Relaxed structures from a DFT study of an N dangling bond (backed by three Ga) near the interface of Si3N4 on GaN(1-100)

They can include metastable forms and reference structures, such as a clean host or a free molecule. Learned potentials proposed many of the starting structures, and made any amorphous part.

A reaction's end (Ga80H19N150Si50, net moment 1 μB), relaxed in r2SCAN:
299
Lattice="12.7344 0 0 0 10.3688 0 -0.7444 -0.0573 24.4299" pbc="T T T"
H 7.711 9.912 0
Ga 4.683 2.422 0.454
Ga 10.941 2.441 0.529
Ga 7.785 2.59 0.455
N 4.555 4.467 0.535
N 1.422 9.605 0.621
Ga 1.464 2.529 0.667
N 1.289 4.573 0.705
N 7.69 4.605 0.706
N 10.842 9.689 0.697
N 10.825 4.457 0.758
Ga 1.274 7.686 0.918
Ga 4.552 7.749 0.937
Ga 10.833 7.725 0.938
N 4.736 9.69 0.861
Ga 7.712 7.713 0.97
N 7.768 9.652 0.985
N 9.339 1.948 1.544
Ga 12.539 10.333 1.523
N 3.094 1.929 1.603
N 12.541 1.918 1.559
N 6.253 1.989 1.581
Ga 2.949 5.132 1.583
Ga 3.03 10.338 1.642
Ga 9.355 0.011 1.741
Ga 6.101 5.124 1.692
Ga 9.275 5.135 1.747
Ga 12.44 5.141 1.702
Ga 6.22 0.054 1.801
N 2.911 7.083 1.757
N 6.101 7.061 1.843
N 9.28 7.073 1.883
N 12.412 7.099 1.855
Ga 12.52 2.539 3.436
Ga 3.023 2.558 3.448
Ga 9.338 2.554 3.445
N 2.969 4.511 3.446
N 12.526 9.716 3.424
Ga 6.181 2.569 3.457
N 6.126 4.507 3.516
N 12.489 4.489 3.519
N 2.976 9.696 3.476
N 9.304 4.493 3.554
Ga 2.936 7.733 3.573
Ga 6.128 7.748 3.625
Ga 12.476 7.759 3.625
N 6.167 9.71 3.592
N 9.355 9.711 3.557
Ga 9.31 7.75 3.652
N 1.398 1.929 4.367
N 4.591 1.927 4.411
N 7.761 1.929 4.411
N 10.936 1.923 4.39
Ga 1.37 5.138 4.407
Ga 4.533 5.152 4.435
Ga 1.375 10.345 4.382
Ga 4.551 10.346 4.444
Ga 10.963 10.344 4.425
Ga 10.909 5.14 4.465
Ga 7.715 5.151 4.467
N 1.351 7.095 4.484
N 4.521 7.105 4.497
N 7.71 7.101 4.532
N 10.901 7.095 4.536
Ga 7.763 10.351 4.474
Ga 1.384 2.556 6.231
N 1.374 9.697 6.227
Ga 4.573 2.567 6.261
Ga 7.75 2.562 6.268
Ga 10.938 2.551 6.253
N 1.38 4.508 6.256
N 4.551 4.517 6.274
N 7.722 4.509 6.295
N 10.912 4.499 6.298
Ga 1.362 7.739 6.305
Ga 4.54 7.749 6.321
Ga 7.72 7.745 6.346
Ga 10.906 7.736 6.347
N 4.544 9.704 6.271
N 7.753 9.698 6.287
N 10.954 9.693 6.263
N -0.197 1.914 7.185
N 2.97 1.929 7.176
N 6.157 1.935 7.205
N 9.351 1.916 7.183
Ga -0.215 5.131 7.196
Ga 9.313 5.138 7.226
Ga 2.964 5.152 7.204
Ga 6.137 5.154 7.226
N 2.949 7.104 7.222
N 6.125 7.108 7.246
N 9.307 7.089 7.247
N 12.51 7.086 7.221
Ga -0.194 10.329 7.188
Ga 2.948 10.343 7.176
Ga 6.149 10.35 7.167
Ga 9.356 10.332 7.172
Ga -0.191 2.53 9.046
Ga 9.36 2.548 9.033
Ga 2.972 2.58 9.02
N -0.21 4.481 9.032
Ga -0.243 7.721 9.044
Ga 2.951 7.751 9.045
N -0.181 9.676 9.024
N 2.957 9.705 9.007
N 6.151 9.718 8.977
N 9.349 9.671 8.98
Ga 6.164 2.581 9.063
N 2.981 4.528 9.05
N 6.145 4.525 9.063
N 9.296 4.494 9.063
Ga 9.286 7.718 9.078
Ga 6.132 7.763 9.077
Ga 4.563 0.027 9.869
Ga 10.912 5.089 9.95
N 10.892 7.041 9.939
N 1.351 7.088 9.946
Ga 7.761 10.343 9.869
Ga 10.936 10.282 9.909
N 1.417 1.904 9.989
N 7.781 1.936 9.963
N 10.952 1.869 9.967
N 4.541 1.986 9.985
Ga 1.377 5.13 9.961
Ga 7.71 5.144 10.043
Ga 4.575 5.167 10.012
N 4.532 7.117 9.978
N 7.694 7.093 10.035
Ga 1.396 10.318 9.992
N 7.772 9.659 11.63
N 4.603 9.756 11.635
Ga 1.294 7.735 11.749
N 10.95 9.581 11.69
Ga 1.456 2.522 11.832
Ga 10.979 2.451 11.825
Ga 7.828 2.595 11.833
N 10.901 4.393 11.754
N 1.405 4.466 11.784
Ga 10.833 7.639 11.761
Ga 4.483 7.808 11.779
Ga 4.537 2.681 11.861
N 7.662 4.542 11.912
N 4.603 4.622 11.886
Ga 7.655 7.743 11.893
N 1.431 9.691 11.855
N 6.171 1.89 12.37
Ga 6.229 0.014 12.527
N -0.302 6.958 12.633
Ga 9.36 10.136 12.621
Ga -0.236 4.959 12.709
N 2.851 7.104 12.707
N 9.385 1.729 12.792
N -0.094 1.849 12.751
Ga 9.336 4.954 12.795
Ga 2.936 5.172 12.767
N 9.274 6.934 12.77
Ga -0.229 10.243 12.754
Ga 3.14 10.336 12.762
N 6 7.37 12.936
N 3.033 1.931 12.98
Ga 6.117 5.301 13.049
N 3.839 9.179 14.148
H 11.959 9.893 14.139
Si 2.668 7.992 14.23
N 8.96 9.196 14.211
H 6.469 2.272 14.296
Si -0.297 7.418 14.3
N 9.302 3.88 14.38
N -0.311 4.043 14.351
N 3.157 4.357 14.418
Si 9.28 7.541 14.446
Si 5.451 8.571 14.362
N 6.372 9.99 14.366
Si 9.587 2.188 14.516
Si -0.101 2.383 14.46
H 6.724 2.933 14.556
N 1.054 8.455 14.613
Si 2.91 2.668 14.654
N 6.005 5.029 15.007
N 10.883 7.514 14.966
N 11.175 1.779 15.129
Si 7.88 10.049 15.189
N 1.4 2.147 15.397
N 0.292 6.286 15.42
Si 4.46 4.437 15.535
N 8.425 6.327 15.501
H 11.178 0.863 15.563
N 8.614 1.216 15.646
N 2.876 7.157 15.69
N 4.247 2.672 15.825
N 5.571 7.595 15.761
Si 9.179 4.684 15.864
Si -0.358 4.824 15.852
Si 6.763 6.332 16.045
H 10.94 7.299 15.954
Si 1.273 7.446 16.094
H 7.305 3.547 16.55
N 10.779 4.854 16.519
N 7.68 9.052 16.55
Si 4.19 7.128 16.697
H 6.699 8.835 16.702
N 2.23 0.113 16.897
N 8.26 3.563 16.903
N 4.252 5.385 16.997
Si 1.618 1.76 17.144
H 1.59 4.869 17.115
N 0.648 4.506 17.236
Si 8.659 1.882 17.305
Si 4.419 2.247 17.478
N 0.794 8.021 17.57
H 9.907 9.763 17.575
N 6.608 6.266 17.901
Si 8.533 9.468 17.95
Si 1.039 9.723 17.851
N 12.045 9.951 17.942
N 4.787 0.604 18.03
Si 10.862 5.348 18.127
N 3.841 8.105 18.086
Si 3.43 9.849 18.105
N 2.846 2.518 18.153
N 5.622 3.298 18.237
N 7.744 0.669 18.313
N 0.235 2.006 18.274
N 10.107 2.119 18.284
Si 5.366 5.1 18.255
N 10.902 7.043 18.303
Si 12.082 8.216 18.471
Si 11.504 1.05 18.711
Si 0.372 3.708 18.729
H 2.321 6.208 18.868
Si 6.212 0.279 19.033
N 9.333 5.14 18.981
N 8.46 8.082 18.967
N 11.578 4.231 19.246
N 2.085 9.853 19.24
Si 6.859 7.513 19.283
Si 9.964 3.525 19.415
Si 9.537 6.847 19.394
Si 3.414 7.005 19.418
N 6.041 9.009 19.416
N 4.754 5.855 19.713
Si 5.801 2.778 19.907
Si 2.76 2.888 19.871
N 1.57 4.173 19.922
H 7.516 4.359 19.894
N -0.147 8.363 20.081
H 5.324 8.934 20.133
N 11.042 0.451 20.364
N 6.019 1.181 20.511
N 4.318 3.269 20.506
Si 1.482 8.933 20.521
N 6.966 3.845 20.587
N 2.823 7.84 20.82
N 9.454 2.834 20.936
N 2.118 1.816 21.017
H 12.07 3.361 20.965
N 9.979 6.892 21.013
N 6.882 7.218 21.007
Si 4.773 4.802 21.119
H 10.691 6.185 21.218
Si 11.869 9.501 21.172
H 7.032 6.261 21.291
H 2.782 1.155 21.399
N -0.634 2.53 21.544
Si 1.742 4.983 21.471
Si 10.62 1.707 21.556
N 0.69 9.783 21.81
Si 8.027 3.236 21.88
N 3.343 5.209 21.885
Si 0.953 2.322 22.159
Si 5.887 1.012 22.299
N 1.153 6.395 22.361
Si 9.782 7.827 22.394
Si 6.933 8.265 22.445
H 11.555 3.897 22.482
Si 2.615 7.455 22.51
N 10.98 9.056 22.542
N 8.511 9.033 22.645
N 1.205 3.921 22.669
N 5.575 4.847 22.692
N 5.736 9.586 22.67
N 7.119 2.105 22.908
N 8.443 4.607 22.861
N 11.444 4.844 22.865
N 2.682 9.185 23.115
N 10.14 1.321 23.197
N 4.427 1.257 23.305
Si 0.321 5.2 23.434
Si 4.067 5.29 23.438
Si 9.831 10.021 23.39
Si 1.207 10.079 23.388
Si 6.987 5.333 23.53
Si 4.181 9.923 23.535
N 1.012 1.388 23.569
Si 9.946 5.157 23.586
N 9.889 6.82 23.74
N 3.739 6.924 23.686
N 6.89 7.031 23.654
H 0.008 6.801 24.099

A reaction's end (Ga80H19N150Si50, net moment 1 μB), relaxed in r2SCAN:
299
Lattice="12.7344 0 0 0 10.3688 0 -0.7444 -0.0573 24.4299" pbc="T T T"
H 7.711 9.911 0.002
Ga 4.683 2.421 0.455
Ga 10.941 2.44 0.531
Ga 7.785 2.589 0.456
N 4.555 4.466 0.535
N 1.422 9.604 0.622
Ga 1.464 2.527 0.668
N 1.289 4.572 0.706
N 7.69 4.604 0.707
N 10.842 9.688 0.698
N 10.826 4.457 0.759
Ga 1.274 7.685 0.918
Ga 4.552 7.748 0.937
Ga 10.833 7.724 0.94
N 4.735 9.689 0.863
Ga 7.711 7.712 0.971
N 7.768 9.651 0.987
N 9.338 1.948 1.546
Ga 12.538 10.333 1.525
N 3.094 1.928 1.605
N 12.541 1.918 1.561
N 6.252 1.989 1.583
Ga 2.949 5.131 1.584
Ga 3.03 10.337 1.644
Ga 9.355 0.011 1.742
Ga 6.101 5.124 1.693
Ga 9.275 5.134 1.748
Ga 12.44 5.141 1.703
Ga 6.22 0.053 1.802
N 2.911 7.083 1.758
N 6.101 7.06 1.844
N 9.28 7.073 1.885
N 12.412 7.099 1.856
Ga 12.519 2.539 3.439
Ga 9.337 2.554 3.448
N 2.967 4.511 3.447
N 12.524 9.716 3.426
Ga 3.021 2.558 3.45
Ga 6.179 2.569 3.459
N 6.125 4.507 3.517
N 12.488 4.489 3.521
N 2.974 9.696 3.478
N 9.303 4.493 3.555
Ga 2.934 7.733 3.574
Ga 6.126 7.748 3.626
Ga 12.475 7.759 3.627
N 6.165 9.71 3.593
N 9.354 9.711 3.558
Ga 9.309 7.75 3.654
N 1.397 1.929 4.37
N 4.59 1.928 4.413
N 7.759 1.93 4.413
N 10.934 1.924 4.395
Ga 1.368 5.138 4.409
Ga 4.532 5.153 4.436
Ga 1.374 10.346 4.384
Ga 4.55 10.347 4.446
Ga 10.961 10.345 4.428
Ga 10.907 5.14 4.467
Ga 7.713 5.152 4.468
N 1.35 7.096 4.486
N 4.52 7.105 4.498
N 7.709 7.101 4.533
N 10.899 7.095 4.538
Ga 7.761 10.351 4.476
Ga 1.383 2.557 6.236
N 1.371 9.698 6.23
Ga 4.57 2.568 6.263
Ga 7.748 2.564 6.271
Ga 10.933 2.551 6.259
N 1.377 4.509 6.258
N 4.549 4.518 6.275
N 7.72 4.51 6.296
N 10.909 4.5 6.3
Ga 1.36 7.739 6.307
Ga 7.718 7.746 6.347
Ga 10.904 7.737 6.349
Ga 4.537 7.75 6.322
N 4.541 9.705 6.273
N 7.75 9.7 6.289
N 10.95 9.694 6.266
Ga 6.146 -0.017 7.167
N -0.2 1.915 7.188
N 2.969 1.93 7.181
N 6.154 1.937 7.208
N 9.345 1.919 7.192
Ga -0.218 5.132 7.198
Ga 9.309 5.138 7.229
Ga 2.961 5.152 7.206
Ga 6.134 5.156 7.226
N 2.946 7.105 7.224
N 6.123 7.11 7.247
N 9.304 7.09 7.249
N 12.507 7.087 7.222
Ga -0.197 10.33 7.191
Ga 2.946 10.345 7.178
Ga 9.352 10.334 7.176
Ga -0.195 2.531 9.05
Ga 9.345 2.548 9.046
Ga 2.975 2.58 9.028
N -0.214 4.482 9.034
Ga -0.246 7.721 9.046
Ga 2.948 7.753 9.046
N -0.186 9.677 9.027
N 2.954 9.707 9.009
N 6.148 9.72 8.977
N 9.343 9.675 8.985
Ga 6.16 2.587 9.064
N 2.979 4.528 9.052
N 6.141 4.53 9.063
N 9.29 4.495 9.066
Ga 9.282 7.721 9.08
Ga 6.129 7.765 9.077
Ga 4.561 0.029 9.869
Ga 7.754 -0.023 9.873
N 10.888 7.043 9.94
N 1.348 7.088 9.946
Ga 10.932 10.285 9.912
N 1.414 1.905 9.99
N 7.763 1.939 9.985
N 10.945 1.871 9.97
N 4.545 1.987 9.996
Ga 1.373 5.129 9.962
Ga 7.706 5.15 10.045
Ga 10.908 5.09 9.951
Ga 4.571 5.171 10.014
N 4.529 7.122 9.98
N 7.69 7.1 10.038
Ga 1.393 10.32 9.994
N 7.758 9.676 11.639
N 4.607 9.772 11.639
Ga 1.292 7.733 11.75
N 10.943 9.582 11.693
Ga 1.454 2.521 11.834
Ga 10.969 2.453 11.828
Ga 7.794 2.589 11.846
N 10.897 4.395 11.755
N 1.401 4.466 11.784
Ga 10.829 7.64 11.763
Ga 4.482 7.818 11.78
Ga 4.557 2.668 11.859
N 7.655 4.543 11.909
N 4.602 4.616 11.882
Ga 7.649 7.755 11.895
N 1.427 9.69 11.855
Ga 6.221 0.041 12.538
N 6.163 1.949 12.597
N -0.305 6.958 12.633
Ga 9.355 10.143 12.625
Ga -0.24 4.958 12.71
N 2.851 7.102 12.705
N 9.375 1.734 12.793
N -0.1 1.848 12.751
Ga 9.329 4.955 12.792
Ga 2.936 5.168 12.763
N 9.268 6.938 12.77
Ga -0.233 10.244 12.754
Ga 3.135 10.335 12.765
N 5.997 7.369 12.934
N 3.029 1.929 12.977
Ga 6.114 5.303 13.036
H 6.197 2.173 13.608
N 3.839 9.173 14.146
H 11.96 9.891 14.141
Si 2.668 7.987 14.228
N 8.962 9.2 14.216
Si -0.297 7.418 14.3
N 9.311 3.888 14.38
N -0.31 4.042 14.352
N 3.153 4.352 14.417
Si 9.28 7.544 14.446
Si 5.451 8.562 14.36
N 6.37 9.977 14.37
Si 9.578 2.193 14.514
Si -0.108 2.38 14.46
Si 2.904 2.663 14.648
N 1.054 8.453 14.614
H 6.727 3.061 14.786
N 6.002 5.022 14.998
N 10.883 7.512 14.965
N 11.165 1.779 15.129
Si 7.873 10.046 15.191
N 1.397 2.143 15.397
N 0.293 6.285 15.419
Si 4.455 4.43 15.532
N 8.428 6.326 15.503
H 11.169 0.86 15.557
N 8.595 1.225 15.642
N 2.876 7.152 15.689
N 4.252 2.663 15.815
N 5.57 7.58 15.756
Si 9.189 4.685 15.866
Si -0.353 4.823 15.853
H 10.939 7.294 15.954
Si 6.771 6.331 16.051
Si 1.274 7.445 16.094
H 7.333 3.524 16.5
N 10.786 4.855 16.522
N 7.677 9.049 16.554
Si 4.19 7.121 16.695
H 6.695 8.843 16.71
N 2.232 0.11 16.896
N 8.269 3.567 16.906
N 4.255 5.378 16.994
Si 1.619 1.757 17.143
H 1.595 4.866 17.117
N 0.653 4.504 17.237
Si 8.66 1.885 17.307
Si 4.423 2.241 17.474
N 0.796 8.019 17.57
H 9.907 9.761 17.57
N 6.611 6.261 17.902
Si 1.041 9.72 17.851
N 12.047 9.949 17.943
N 4.79 0.599 18.028
Si 8.534 9.466 17.951
N 2.85 2.516 18.149
Si 10.866 5.348 18.131
N 3.844 8.101 18.084
Si 3.432 9.845 18.103
N 5.624 3.293 18.235
N 7.746 0.667 18.315
N 0.238 2.004 18.275
N 10.109 2.117 18.286
Si 5.369 5.094 18.253
N 10.904 7.043 18.306
Si 12.084 8.214 18.472
Si 11.506 1.049 18.712
Si 0.375 3.706 18.729
H 2.324 6.205 18.868
Si 6.214 0.276 19.033
N 9.336 5.138 18.983
N 8.462 8.079 18.969
N 11.582 4.229 19.247
N 2.089 9.85 19.239
Si 6.861 7.511 19.284
Si 9.967 3.524 19.416
Si 9.54 6.845 19.396
Si 3.417 7.002 19.418
N 6.042 9.006 19.416
N 4.756 5.851 19.711
Si 5.803 2.775 19.906
Si 2.763 2.885 19.868
N 1.573 4.17 19.921
H 7.518 4.357 19.894
N -0.145 8.361 20.082
H 5.326 8.932 20.135
N 11.043 0.449 20.366
N 6.019 1.178 20.511
N 4.32 3.267 20.505
Si 1.485 8.932 20.522
N 6.967 3.842 20.586
N 2.825 7.838 20.82
N 9.457 2.833 20.938
N 2.12 1.815 21.015
H 12.072 3.36 20.966
N 9.98 6.89 21.015
N 6.883 7.216 21.009
Si 4.776 4.8 21.118
H 10.692 6.183 21.221
Si 11.871 9.499 21.173
H 7.035 6.26 21.293
H 2.783 1.152 21.396
N -0.632 2.528 21.545
Si 1.744 4.981 21.471
Si 10.622 1.705 21.558
N 0.693 9.782 21.811
Si 8.028 3.235 21.881
N 3.345 5.207 21.885
Si 0.956 2.32 22.158
Si 5.887 1.011 22.3
N 1.154 6.393 22.361
Si 9.783 7.826 22.396
Si 6.935 8.264 22.446
H 11.556 3.895 22.483
Si 2.617 7.454 22.51
N 10.982 9.055 22.544
N 8.512 9.032 22.646
N 1.206 3.919 22.668
N 5.577 4.845 22.692
N 5.737 9.585 22.671
N 7.12 2.103 22.909
N 8.444 4.606 22.861
N 11.445 4.842 22.866
N 2.683 9.183 23.116
N 10.142 1.32 23.199
N 4.428 1.256 23.306
Si 0.323 5.198 23.434
Si 4.069 5.289 23.438
Si 9.832 10.02 23.391
Si 1.209 10.077 23.389
Si 6.988 5.332 23.531
Si 4.182 9.922 23.537
N 1.014 1.387 23.569
Si 9.947 5.156 23.587
N 9.89 6.819 23.742
N 3.741 6.923 23.686
N 6.891 7.03 23.655
H 0.01 6.8 24.099

A reaction's end (Ga80H19N150Si50, net moment 1 μB), relaxed in r2SCAN:
299
Lattice="12.7344 0 0 0 10.3688 0 -0.7444 -0.0573 24.4299" pbc="T T T"
H 7.711 9.913 -0.001
Ga 4.682 2.424 0.453
Ga 10.941 2.442 0.528
Ga 7.785 2.591 0.453
N 4.554 4.469 0.53
N 1.422 9.606 0.617
Ga 1.463 2.531 0.667
N 1.288 4.575 0.702
N 7.689 4.605 0.703
N 10.841 9.691 0.693
N 10.825 4.458 0.754
Ga 1.273 7.688 0.916
Ga 10.832 7.727 0.938
Ga 4.552 7.751 0.936
N 4.735 9.691 0.859
Ga 7.711 7.715 0.971
N 7.768 9.653 0.983
N 9.338 1.949 1.54
Ga 12.538 10.335 1.521
N 3.094 1.93 1.599
N 12.54 1.919 1.555
N 6.252 1.99 1.577
Ga 2.948 5.133 1.581
Ga 3.03 10.339 1.641
Ga 9.354 0.013 1.74
Ga 6.1 5.125 1.69
Ga 9.274 5.135 1.745
Ga 12.439 5.143 1.7
Ga 6.22 0.055 1.8
N 2.91 7.085 1.753
N 6.1 7.061 1.84
N 9.28 7.074 1.881
N 12.412 7.101 1.851
Ga 12.519 2.54 3.432
Ga 3.022 2.558 3.446
Ga 9.338 2.554 3.443
N 2.968 4.511 3.441
N 12.525 9.716 3.42
Ga 6.18 2.568 3.455
N 6.125 4.506 3.511
N 9.303 4.492 3.55
N 12.488 4.49 3.514
N 2.975 9.696 3.473
Ga 2.935 7.733 3.57
Ga 6.126 7.748 3.623
Ga 12.476 7.76 3.622
N 6.166 9.71 3.589
N 9.355 9.711 3.553
Ga 9.309 7.75 3.651
N 1.396 1.929 4.36
N 4.591 1.927 4.405
N 7.76 1.928 4.405
N 10.936 1.923 4.384
Ga 1.368 5.138 4.403
Ga 4.532 5.151 4.431
Ga 1.374 10.346 4.379
Ga 4.551 10.346 4.443
Ga 10.962 10.344 4.422
Ga 7.714 5.15 4.463
Ga 10.908 5.14 4.461
N 1.35 7.095 4.479
N 4.52 7.104 4.492
N 7.71 7.099 4.527
N 10.9 7.094 4.532
Ga 7.762 10.35 4.473
Ga 10.936 2.55 6.249
Ga 1.383 2.556 6.225
N 1.377 4.508 6.249
N 1.373 9.696 6.223
Ga 4.572 2.563 6.258
Ga 7.749 2.559 6.266
N 4.549 4.515 6.268
N 7.722 4.506 6.289
N 10.912 4.499 6.292
Ga 1.361 7.739 6.301
Ga 4.538 7.747 6.317
Ga 7.718 7.743 6.341
Ga 10.905 7.735 6.343
N 4.543 9.702 6.267
N 7.752 9.696 6.284
N 10.953 9.692 6.259
N -0.198 1.914 7.179
N 2.965 1.927 7.164
N 6.156 1.932 7.197
N 9.352 1.915 7.176
Ga -0.216 5.13 7.191
Ga 2.962 5.149 7.198
Ga 6.135 5.148 7.221
Ga 9.312 5.134 7.219
N 2.946 7.102 7.216
N 6.124 7.103 7.238
N 9.306 7.087 7.24
N 12.508 7.086 7.217
Ga -0.194 10.329 7.184
Ga 2.948 10.343 7.173
Ga 6.147 10.349 7.165
Ga 9.354 10.332 7.168
Ga -0.19 2.531 9.042
Ga 9.351 2.543 9.032
Ga 2.976 2.577 9.013
N -0.211 4.482 9.026
N 2.977 4.527 9.04
Ga -0.242 7.721 9.039
Ga 2.95 7.75 9.039
N -0.181 9.676 9.022
N 2.957 9.702 9.003
N 6.151 9.711 8.974
N 9.349 9.668 8.977
Ga 6.161 2.568 9.068
N 6.143 4.517 9.054
N 9.297 4.492 9.055
Ga 9.283 7.717 9.069
Ga 6.127 7.76 9.066
Ga 4.564 0.033 9.868
Ga 7.758 -0.022 9.864
Ga 10.91 5.086 9.94
N 10.889 7.04 9.934
N 1.348 7.089 9.945
Ga 10.936 10.284 9.899
N 1.415 1.906 9.982
N 7.785 1.931 9.956
N 10.952 1.868 9.961
N 4.53 1.981 9.965
Ga 1.378 5.129 9.952
Ga 7.707 5.132 10.031
Ga 4.574 5.154 10.007
N 4.531 7.11 9.968
N 7.692 7.086 10.023
Ga 1.401 10.323 9.986
N 7.761 9.652 11.632
N 4.612 9.753 11.635
N 10.904 4.396 11.748
Ga 10.827 7.641 11.748
Ga 1.298 7.742 11.744
N 10.948 9.581 11.689
Ga 1.474 2.528 11.824
Ga 10.974 2.453 11.814
N 1.404 4.477 11.775
Ga 4.483 7.808 11.76
Ga 4.617 2.646 11.877
Ga 7.733 2.568 11.857
N 7.659 4.537 11.893
N 4.601 4.61 11.871
Ga 7.632 7.734 11.865
N 1.435 9.695 11.852
Ga 6.224 0.117 12.509
N 6.166 1.951 12.578
N -0.315 6.976 12.639
Ga 9.35 10.157 12.573
N -0.092 1.87 12.744
Ga -0.232 4.971 12.697
Ga 2.948 5.169 12.75
N 2.852 7.114 12.707
Ga -0.219 10.27 12.736
Ga 3.158 -0.026 12.759
N 9.395 1.719 12.795
Ga 9.324 4.916 12.77
N 9.27 6.914 12.767
N 5.997 7.333 12.923
N 3.023 1.927 12.976
Ga 6.116 5.229 13.034
H 11.978 9.925 14.126
Si 2.686 8.002 14.228
N 3.89 9.169 14.154
N 8.904 9.165 14.189
N -0.29 4.072 14.347
Si -0.307 7.49 14.284
Si 5.483 8.48 14.312
N 6.492 9.857 14.307
N 9.303 3.863 14.373
N 3.146 4.361 14.408
Si 9.249 7.468 14.429
Si 9.611 2.176 14.507
Si -0.089 2.406 14.451
H 6.444 2.255 14.611
Si 2.9 2.669 14.639
N 1.069 8.479 14.613
N 10.851 7.709 14.944
N 5.996 4.998 14.996
N 11.198 1.804 15.133
H 6.55 2.217 15.343
Si 7.903 10.061 15.255
N 1.394 2.155 15.395
N 0.2 6.354 15.433
Si 4.449 4.423 15.525
N 8.417 6.301 15.494
H 11.218 0.906 15.6
N 8.704 1.168 15.68
N 2.863 7.144 15.683
N 4.195 2.678 15.838
Si -0.369 4.849 15.844
N 5.586 7.572 15.759
Si 9.181 4.654 15.859
Si 6.743 6.274 16.034
H 10.909 7.683 15.96
Si 1.262 7.462 16.088
H 7.33 3.491 16.473
N 10.77 4.859 16.51
N 7.713 9.055 16.588
Si 4.186 7.12 16.688
H 6.763 8.698 16.667
N 2.231 0.119 16.891
N 8.261 3.537 16.89
N 4.25 5.382 16.989
Si 1.619 1.768 17.137
H 1.597 4.877 17.092
N 0.648 4.535 17.222
Si 8.685 1.877 17.331
Si 4.406 2.25 17.479
N 0.797 8.032 17.569
H 9.915 9.766 17.655
N 6.612 6.247 17.896
Si 1.044 9.732 17.851
N 12.05 9.961 17.941
N 4.788 0.605 18.019
Si 8.536 9.471 18.004
Si 10.856 5.364 18.115
N 3.841 8.106 18.072
Si 3.433 9.851 18.096
N 2.839 2.518 18.163
N 5.615 3.295 18.235
Si 5.361 5.092 18.25
N 7.748 0.677 18.331
N 0.237 2.022 18.269
N 10.121 2.129 18.299
N 10.894 7.061 18.296
Si 12.086 8.222 18.475
Si 11.517 1.06 18.719
Si 0.378 3.727 18.716
H 2.322 6.212 18.863
Si 6.204 0.279 19.032
N 9.332 5.144 18.974
N 8.449 8.072 18.991
N 11.584 4.254 19.234
N 2.092 9.859 19.237
Si 6.844 7.501 19.287
Si 9.978 3.541 19.422
Si 9.538 6.846 19.402
Si 3.415 7.011 19.411
N 6.036 9.007 19.412
N 4.756 5.861 19.707
Si 5.797 2.779 19.906
Si 2.756 2.893 19.874
N 1.57 4.182 19.918
H 7.516 4.354 19.885
N -0.142 8.367 20.082
H 5.331 8.939 20.143
N 11.046 0.453 20.366
N 6.006 1.179 20.509
N 4.316 3.276 20.505
Si 1.488 8.942 20.521
N 6.968 3.841 20.58
N 2.827 7.845 20.815
N 9.463 2.845 20.939
N 2.123 1.821 21.023
H 12.076 3.375 20.968
N 9.989 6.888 21.016
N 6.87 7.217 21.013
Si 4.771 4.809 21.116
H 10.702 6.184 21.225
Si 11.872 9.503 21.174
H 7 6.258 21.3
H 2.802 1.185 21.421
N -0.629 2.534 21.533
Si 1.74 4.991 21.468
Si 10.625 1.712 21.556
N 0.693 9.789 21.808
Si 8.028 3.24 21.878
N 3.342 5.218 21.882
Si 0.955 2.328 22.159
Si 5.885 1.014 22.298
N 1.152 6.403 22.358
Si 9.783 7.827 22.395
Si 6.933 8.266 22.447
H 11.555 3.901 22.483
Si 2.617 7.459 22.506
N 10.981 9.056 22.541
N 8.512 9.033 22.64
N 1.204 3.928 22.665
N 5.575 4.851 22.687
N 5.737 9.589 22.669
N 7.119 2.106 22.903
N 8.442 4.61 22.858
N 11.443 4.848 22.862
N 2.683 9.188 23.111
N 10.143 1.323 23.194
N 4.425 1.26 23.301
Si 0.321 5.207 23.433
Si 4.067 5.294 23.436
Si 9.832 10.023 23.388
Si 1.209 10.083 23.387
Si 6.987 5.335 23.529
Si 4.181 9.925 23.535
N 1.01 1.392 23.567
Si 9.945 5.159 23.585
N 9.888 6.822 23.74
N 3.741 6.928 23.683
N 6.89 7.033 23.655
H 0.005 6.798 24.099
